{"compound": "corundum (Al2O3)", "system": "chlorine–carbon defect pair (ClO–CAl), charge +1, spin 1/2, about C1 symmetry, nucleus: Cl with 3 Al at 2.13 to 2.27 Å and 1 C at 2.39 Å, part of the defect, 2.39 Å from the atom with the most spin", "method": "r2SCAN on HSE06 geometries", "Voronoi spin population of the atom [electrons]": 0.052}
{"compound": "diamond cubic Si", "space_group": "Fd-3m", "system": "Ge on Si's site next to S on Si's site, charge +1, spin 1/2, about C3v symmetry, nucleus: Ge with 3 Si at 2.36 Å, part of the defect and with the most spin", "method": "r2SCAN on HSE06 geometries", "Voronoi spin population of the atom [electrons]": 0.338}
{"compound": "rutile GeO2", "space_group": "P4_2/mnm, #136", "system": "osmium on the germanium site (OsGe), charge 0, spin 1, about D2h symmetry, nucleus: Os with 6 O at 1.95 to 1.97 Å, part of the defect and with the most spin", "method": "HSE", "Voronoi spin population of the atom [electrons]": 1.447, "atomic s spin population ρ_s (PAW sphere) [electrons]": 0.069, "site-projected net spin of p character (PAW sphere) [electrons]": 0.011, "d contribution to the site's PAW-sphere spin magnetisation [electrons]": 1.471, "atomic f spin population ρ_f (PAW sphere) [electrons]": -0.012}
{"compound": "zinc-blende SiGe", "space_group": "F-43m", "system": "Sn on Ge's site next to interstitial H, an ordered alloy, charge 0, spin 1/2, about C3v symmetry, nucleus: Sn with 4 Si at 2.55 to 2.85 Å, part of the defect and with the most spin", "method": "HSE", "remark": "this charge is never the stable one; sensitive to the k-mesh", "Voronoi spin population of the atom [electrons]": 0.262, "atomic s spin population ρ_s (PAW sphere) [electrons]": 0.036, "site-projected net spin of p character (PAW sphere) [electrons]": 0.150}